Simulation summary

formula & case & method & perpendicular kinetic energy of the ejecting fragment, t = 112.3 fs [eV] & perpendicular kinetic energy of the ejecting fragment, t = 137.8 fs [eV] & perpendicular kinetic energy of the ejecting fragment, t = 166.3 fs [eV] & perpendicular kinetic energy of the ejecting fragment, t = 200.8 fs [eV] & perpendicular kinetic energy of the ejecting fragment, t = 239.8 fs [eV] \\
\hline
rearranged form of bare monoclinic HfO2(001), then modified (added HCl: 0.9 per nm²) & recoil ejection of HfCl from the surface, Hf at z$_{top}$ − 1.97 Å (z$_{top}$ = highest atom), HfCl kicked as one unit along the outward normal with its shared ligands, bonded to the surface via 5 Hf-O and 1 Cl-Hf, A = 1.06 nm², T = 0 K, 18.75 eV recoil, single trajectory, fragment = kicked atoms + ligands that went with them − any that came off & r2SCAN molecular dynamics & 5.22 & 3.54 & 2.77 & 2.07 & 1.39 \\